At the r²SCAN level, Er6YS8 (Fm-3m) shows an intrinsic resistivity at 300 K of 29.0 uOhm cm.